Calculations on the (110) L21 ZrCu2In surface (6.7 Å film) with r²SCAN+SOC yield a WF of 4.45 eV.

Calculations on the (11-20) surface of MgScS2 in R-3m (7.2 Å film) with HSE yield a WF of 2.89 eV.

With GGA-PBEsol, we obtain for the (100) Ni2CuIn surface in No. 119 (3.7 Å film) a WF of 4.37 eV.

With HSE, we obtain for the (11-20) Zr2WVC4 surface in No. 160 (7.9 Å film) a WF of 3.48 eV.

Calculations on the (010) Pd6AgZn2 surface in No. 69 (10.9 Å film) with SOGGA yield a WF of 4.99 eV.

Calculations on the (100) PtPd3Ni4 surface in No. 139 (9.4 Å film) with AM05 yield a WF of 4.91 eV.

With HISS, we obtain for a film, in (10-11) orientation, of Mg2LaAs2 (about 10 Å thick (on the ordered crystal's own axes)) a WF of 4.58 eV.

With GGA-PBEsol, we obtain for the (11-20) surface of Nb3MoAl2C2 in P3m1 (4.6 Å film) a WF of 3.73 eV.

Calculations on the (100) surface of Sc5AsSe4 in Immm (3.8 Å film) with HSE (remark: doubtful: the cell's symmetry or starting geometry may have kept it from a lower structure) yield a WF of 3.20 eV.

Calculations on the (110) Mn8Si surface in No. 139 (5.2 Å film) with GGA-PBEsol (remark: doubtful) yield a WF of 4.86 eV.

Calculations on the (110) FeCo3Ga2 surface in No. 123 (4.0 Å film) with HSE12s (remark: doubtful) yield a WF of 4.45 eV.

With r²SCAN, we obtain for the (10-10) La3As2S surface in No. 164 (11.1 Å film) a WF of 3.36 eV.